Calculations on the surface reaction HCOOH(ads) → CHOH(ads) + O(ads) on Cp-covered Ir(111) (1.9 Cp nm⁻²) (simulation cell of 1.61 nm² in the surface plane) with optB88-vdW//rev-vdW-DF2 (remark: not checked against measurements; the layer has a lower arrangement that the search missed) yield a reaction energy for separately adsorbed reactants and products of 0.18 eV.
Calculations on Ca on Hf's site next to Ti on Hf's site in monoclinic HfO2 in P21/c (in its lowest form at each charge) with r2SCAN meta-GGA (remark: not checked against measurements) yield a lowest eigenvalue of the elastic dipole tensor in charge state -2, with the Fermi level at the VBM (positive for lattice expansion) of 0.3 eV, an intermediate principal value of the elastic dipole tensor (positive = expansive) for charge state -2, Fermi level at the VBM of 5.0 eV and an elastic dipole tensor, max. principal value (q = -2, EF at VBM, > 0 for expansion) of 13.4 eV.
With r2SCAN+rVV10, we obtain for the reaction Si-O + CH3OH → Si-OCH3 + H-O of one molecule with one Si-O bond in hydrogen-free a-SiOC containing 9 at.% carbon (Si42C10O64 cell) (transition state for one 1.67 Å Si–O bond chosen for a low TS energy, attacked Si bonded to 4 O, leaving O bonded to 2 Si with a bond angle of 133°) (remark: the glass is a bond-switching model) a net Bader charge of the silicon atom under attack of 3.26 e, a partial charge (Bader) on the leaving O of -1.52 e, a partial charge (Bader) on the molecule's O of -1.35 e and a net atomic charge of the transferred H from Bader analysis of 0.67 e.
With r2SCAN with semicore states, we obtain for an O atom (bonded to 3 In and 1 Ga at 1.98 to 2.27 Å) in amorphous In-Ga-O with In:Ga = 2:1 (no defects, quench #8) (remark: such values missed their lab check; a learned potential made the glass) a C_Q(¹⁷O) of 2.89 MHz.
Calculations on the reaction O-H* + Ti(NEtMe)4 → O-Ti(NEtMe)3* + HNEtMe (first ligand exchange) on hydroxylated anatase TiO2(001) with 4.7 terminal OH/nm² (1.28 nm² slab cell) with rev-vdW-DF2//r2SCAN+rVV10 (remark: r2SCAN+rVV10 missed its lab check on barriers; no saddle was found) yield a ΔE‡_overall, largest rise from any state to a subsequent one, desorption step included of 0.09 eV.
Calculations on the aqueous reaction with reactants S(O)2(OH)(OOH) and Ge(OH)(GeH3)3 and products H2SO4 and Ge(OH)(GeH3)2(OGeH3) (purely implicit solvation in pure water, undissociated molecules at 1 M) with ωB97M-V/SMD//B3LYP-D4 (remark: checked against only a few measurements) yield a free energy of reaction ΔGr (T = 25 °C) of -386.1 kJ/mol and an electronic energy change of the reaction of -389.5 kJ/mol.
With optB88-vdW//rev-vdW-DF2, we obtain for NO adsorbed on Ru(0001) precovered with 9.8 O per nm² (1.02 nm² cell) (remark: the same calculation in rev-vdW-DF2 missed its lab check on clean surfaces) a ΔE_ads (negative for stable adsorption) of -2.34 eV and a coverage-induced change in adsorption energy from the clean surface (positive if weaker) of 0.46 eV.
With rev-vdW-DF2, we obtain for the reaction SiH2N(C(CH3)(NCH3))(CH3)* → Me-amd* + SiH2* on Ni/Si-terminated NiSi(010) (axes b < a < c) (Me-amd: N,N'-dimethylacetamidinate) (remark: this method missed its lab check) an activation energy from the adsorbed reactant of 0.40 eV.
With HSE06 + one-dimensional multiphonon theory, we obtain for the carbon–arsenic complex (C_O–As_Si) in α-quartz SiO2 (total magnetic moment 0 μB for q = +1 and 1 μB for q = 0) (remark: it has rearranged away from the named sites; the same atoms are lower as another defect; depends on where the coupling is taken; such values missed their lab check badly, and real capture can be far faster) a direct nonradiative multiphonon hole capture cross section at T = 300 K, initial charge state 0 of 3.9e-21 cm², a direct nonradiative multiphonon hole capture cross section at T = 150 K, initial charge state 0 of 1.9e-21 cm², a direct nonradiative multiphonon hole capture cross section at T = 450 K, initial charge state 0 of 1.1e-20 cm², a nonradiative hole capture coefficient at 300 K, direct multiphonon emission, for a centre initially in charge state 0 of 2.2e-14 cm³/s and a thermal activation energy of σp near 300 K, hole capture by the defect in charge state 0 of 0.05 eV.
Calculations on MgZnO2:Ga (space group Pmc2₁) with Ga substituting 12.5% of Mg, [Ga_Mg] = 2.6×10²¹ cm⁻³ (long-range-ordered alloy, regularly spaced neutral dopants, constrained to the pristine r2SCAN cell, no SO coupling) with HSE06 on r2SCAN geometries (remark: this method missed its lab check) yield a shift of the absorption onset to higher energy on filling the rigid bands of the undoped host with as many electrons of 1.617 eV, a m*e,opt of the undoped host in the RBA at matched carrier density of 0.575 mₑ and an unscreened plasmon energy of the undoped host at matched electron density in the rigid-band approximation (RBA) of 2.52 eV.
Calculations on Ta on Mg's site in MgAl2O4 spinel in Fd-3m with HSE06 hybrid DFT yield a dNN(Ta–O) at q = 0 of 1.98 Å, a distance of the Ta atom from the lattice site, charge 0 of 0.36 Å, a dNN(Ta–O) at q = -1 of 1.92 Å, a distance of the Ta atom from the lattice site, charge -1 of 0.41 Å, a dNN(Ta–O) at q = -2 of 1.98 Å and a distance of the Ta atom from the lattice site, charge -2 of 0.45 Å.
Calculations on the reaction of H3PO4 with Si(OH)2F–OSiH3 (model compound for SiO2) that cleaves the Si–O linkage in aqueous solution (plus 6 explicit H2O, etchant conc. 1 M, proceeding associatively) with ωB97M-V/C-PCM//B3LYP-D4 (remark: this method missed its lab check) yield a free energy of the product complex with respect to the isolated reactants at 25 °C of 47.6 kJ/mol.
With DFT-LDA, we obtain for Al,V-codoped polar orthorhombic ZrO2 (Pca2₁) with 3.12% Al and 3.12% V on the cation sites (unstressed, one Zr30AlVO64 special quasi-random structure, single-domain, long axis labelled 1, positive 3 along the polarization relative to the fluorite parent phase) (remark: not checked against measurements) a stiffness coefficient C44 of 75 GPa, a stiffness coefficient C55 of 78 GPa and a stiffness coefficient C66 of 111 GPa.
With r2SCAN meta-GGA, we obtain for an O atom (bonded to 2 In and 1 Ga; 3.22 Å from the defect) at interstitial H (charge -1; as H on metal; nearest metals In at 1.8 Å, In at 2.2 Å, Ga at 3.0 Å, Zn at 3.6 Å and In at 3.7 Å) in amorphous multicomponent oxide with In, Ga and Zn cations in a mole ratio of 3:2:1 (remark: not checked against measurements; a learned potential made the glass; usually not the lowest form at this charge; includes a lasting rearrangement of the glass; without the cell's charged background, about 0.2 eV higher per unit of positive charge; with the core hole its sign may differ) an initial-state O 1s binding energy relative to the average for oxygen in the defect-free film of 0.04 eV and an initial-state ΔBE(O 1s) vs. the same atom without the defect of 0.06 eV.
Calculations on the reaction Al(CH3)3(g) → Al(CH3)2* + CH3* (dissociative adsorption; Al(CH3)2 goes to the N rest atom and CH3 to the Al adatom) at an adatom and the nearest rest atom (bare Al and bare N) on clean AlN(000-1)-2×2 with Al adatoms (1.00 nm² cell) with RPBE//r2SCAN+rVV10 (remark: not checked against measurements; other bonds change too) yield an overall reaction energy, from the separated reactants to the product of -4.51 eV.
Calculations on the gas-phase ion-pair formation e⁻ + PMe2(NEtMe) → PMe(NEtMe)⁺ + CH3⁻ + e⁻ with B2GP-PLYP-D3(BJ)//ωB97X-D3(BJ) (remark: not checked against measurements) yield a 0 K thermochemical threshold energy of 8.97 eV.